Computed values

Task: estimate the LC-ωPBE-D3(BJ)/SMD//B3LYP-D4 result for HF2⁻-induced splitting of GeH(SiH3)(OH)-SiH3 (SiGe model cluster) at its Ge–Si bond under aqueous conditions (with 3 extra explicit water molecules and 1 M etchant, via a direct route with no adduct, other than the lowest route identified) (remark: this method missed its lab check; ωB97M-V's barriers for Ge and SiGe are far above those from measured etch rates).
Answer: activation free energy at 25 °C (largest rise from the reactants or any earlier minimum) 160.2 kJ mol⁻¹

Q: What does r²SCAN+rVV10//rev-vdW-DF2 give for an adlayer of RuCp on Ru/Si-terminated CsCl-type RuSi(110) (1.7 nm² cell) (remark: not checked against measurements; may be too high, as it was run without spin)?
A: The average formation energy per adsorbate with respect to solid Ru, CH4 gas and H2 gas, 0.6 adsorbates/nm² is 5.87 eV, the average formation energy per adsorbate with respect to solid Ru, CH4 gas and H2 gas, 1.2 adsorbates/nm² is 5.89 eV, the average formation energy per adsorbate with respect to solid Ru, CH4 gas and H2 gas, 1.8 adsorbates/nm² is 5.90 eV, the average formation energy per adsorbate with respect to solid Ru, CH4 gas and H2 gas, 2.4 adsorbates/nm² is 5.96 eV, the average formation energy per adsorbate with respect to solid Ru, CH4 gas and H2 gas, 2.9 adsorbates/nm² is 6.03 eV and the average formation energy per adsorbate with respect to solid Ru, CH4 gas and H2 gas, 3.5 adsorbates/nm² is 6.12 eV.

Q: What does r²SCAN+rVV10 on rev-vdW-DF2 geometries give for an ordered monolayer of the thiol C12H10S (R-SH → RS* + H*, R = biphenyl-4-yl, H* on a surface anion) on WO3(001) (monoclinic, clean surface) (coverage 1.84 molecules nm⁻², 1 per surface cell) (remark: this kind of calculation missed its lab check; such changes were mostly too negative; protons moved, so the layer isn't quite the equation's product)?
A: The coating-induced work function change Δφ from the vacuum level shift under flat-band conditions is -1.25 eV.

Task: estimate the r²SCAN+rVV10 result for one Li atom on free-standing pristine monolayer h-BN, at 2% biaxial tension (where it lands) (remark: this method missed its lab check).
Answer: distance from the sheet's mid-plane 2.48 Å

Q: What does transition-state theory on rev-vdW-DF2//r²SCAN+rVV10 give for the reaction O-AlMe2* + H → O-AlMe(CH2)* + H2 (hydrogen abstraction by a radical; following O-H* + AlMe3 → O-AlMe2* + CH4; the grafted Al is bonded to one O and one OH of the surface) on α-cristobalite SiO2(101) surface with a single-silanol density of 4.9 nm⁻² (in-plane supercell area 1.63 nm²) (remark: not checked against measurements)?
A: The log₁₀ of the rate of crossing the barrier from the gas, per free site, in s⁻¹, at p = 1 Torr and T = 100 °C is 5.6, the log₁₀ of the rate of crossing the barrier from the gas, per free site, in s⁻¹, at p = 1 Torr and T = 200 °C is 5.5, the log₁₀ of the rate of crossing the barrier from the gas, per free site, in s⁻¹, at p = 1 Torr and T = 300 °C is 5.5 and the log₁₀ of the rate of crossing the barrier from the gas, per free site, in s⁻¹, at p = 1 Torr and T = 400 °C is 5.4.

Task: estimate the r²SCAN+rVV10 result for a C atom (in C7H10Ru; bonded to 3 C and Ru) of the adsorbed product of the step Si-H* + Ru(EtCp)(dmpd) → Si-Ru(EtCp)* + Hdmpd (dmpd = 2,4-dimethylpentadienyl) on H–Si(100)(2×1) with one Si–H bond per dimer atom (coverage = 0.85/nm2) (remark: the product may have lower forms).
Answer: lower end of the C–C bond-length range 1.42 Å, largest bond length d(C–C) 1.49 Å, d_C-Ru 2.17 Å and height along the surface normal, measured from the adsorbate-free slab's topmost heavy atom 3.7 Å

Task: estimate the r2SCAN result for an O atom (bonded to 2 In and 2 Zn; 3.64 Å from the defect) at interstitial H (charge -1; as H on metal; nearest metals Zn at 1.7 Å, Zn at 1.8 Å, Zn at 2.5 Å, Zn at 2.6 Å and Zn at 3.0 Å) in a-In-Zn-O (cation ratio In:Zn = 1:3) (remark: not checked against measurements; a learned potential made the glass; usually not the lowest form at this charge; includes a lasting rearrangement of the glass; without the cell's charged background, about 0.2 eV higher per unit of positive charge; with the core hole its sign may differ).
Answer: initial-state O 1s binding energy relative to the average for oxygen in the defect-free film -0.19 eV and initial-state chemical shift of the O 1s XPS binding energy from the same atom's defect-free value -0.24 eV

Task: estimate the rev-vdW-DF2 result for SiCl2 adsorbed at the (011) face of IrSi with Si termination (axis convention b < a < c) (remark: some starts fell apart, so it may be short-lived).
Answer: d_min(Si–Ir), adsorbate Si to surface Ir 2.33 Å and maximum Cl–Si bond distance in the adsorbate 2.10 Å

Q: What does r²SCAN-D4//ωB97X-D3(BJ) give for gaseous SiHCl (name: chlorosilylene) (remark: not checked against measurements)?
A: The EA_vert is 1.19 eV and the anion vertical electron detachment energy (VEDE) is 1.50 eV.

Q: What does ωB97M-V/SMD//B3LYP-D4 give for the aqueous cleavage of the Si-N bond of SiF3-NH2 (a cluster model of silicon nitride) by water (3 further explicit waters, in pure water, associative path) (remark: this method missed its lab check; ωB97M-V's Si-N barriers are far below those from measured etch rates)?
A: The Gibbs free energy of activation ΔG‡ at 25 °C for the greatest climb from the reactants or any previously reached minimum (whether or not on the path) is 36.2 kJ mol⁻¹ and the log10 of the Eyring rate constant per bond (s⁻¹) in pure water at 25 °C is 6.5.

Q: What does r2SCAN give for a Ga atom (bonded to 4 O at 1.76 to 1.96 Å) in amorphous Ga-Zn oxide (Ga:Zn = 1:1) (defect-free, quenched sample 2) (remark: such values missed their lab check; a learned potential made the glass)?
A: The ⁷¹Ga C_Q is 26.8 MHz and the electric-field-gradient (EFG) asymmetry η is 0.66.

Q: What does r2SCAN give for an O atom (of a hydroxyl; neighbours Zn at 1.97 Å (which has 4 O), In at 2.12 Å (4 O), In at 2.49 Å (6 O); H at 0.975 Å; 0.97 Å from the defect) at interstitial H (charge +1; as a hydroxyl; nearest metals Zn at 2.4 Å, In at 2.6 Å, In at 2.9 Å, In at 3.1 Å and Ga at 3.2 Å) in low-density amorphous structure of InGaZnO4 at 5.24 grams per cubic centimetre (remark: such values missed their lab check; a learned potential made the glass)?
A: The ¹⁷O quadrupolar coupling constant C_Q is -6.35 MHz and the electric-field-gradient (EFG) asymmetry η is 0.50.